crystal & system & functional & remark & result \\
\hline
amorphous InGaZnO4 of low density (4.75 g/cm³) & O atom (bonded to 3 In and 1 Ga at 1.97 to 2.31 Å), defect-free, quenched sample 7 & HSE06 on r²SCAN geometries & such values missed their lab check; a learned potential made the glass & ¹⁷O quadrupolar coupling constant C_Q 2.24 MHz \\
SO2/fluorinated m-HfO2(-111) (18.3 F nm⁻²) & adsorbed without dissociation, 0.76/nm² & r²SCAN+rVV10 & not checked against measurements; the surface is metastable, as it has a lower form; a bond of the surface opens & electronic adsorption energy ΔE_ads, exothermic negative -0.72 eV \\